First-principles data

According to HISS, an Al vacancy near the interface of SiO2 on the polar faces of Al0.25Ga0.75N (1.4 Å into the Al0.25Ga0.75N from interface 2, the N face, (000-1), of Al0.25Ga0.75N against SiO2, at a site bonded to 4 N) (remark: one site in one model; a metastable level in HSE06; the defect moves or rebonds away from this site; includes a wider rearrangement of the stack; the same calculation in HSE06 missed its lab check) has a Fermi level position above the Al0.25Ga0.75N VBM where the stable charge state changes between +1 and -1 of 2.15 eV. According to HSE06, nitrogen vacancy near the interface of (0001)-oriented Al0.25Ga0.75N with Al2O3 (distance from interface 1 1.5 Å, within Al0.25Ga0.75N, (0001) Ga-face in contact with Al2O3) (remark: one site in one model; one charge is only metastable; this method missed its lab check) has a Fermi level position above the Al0.25Ga0.75N VBM where the stable charge state changes between -1 and -2 of 4.29 eV and a Fermi level position above the Al0.25Ga0.75N VBM where the stable charge state changes between -2 and -3 of 4.29 eV.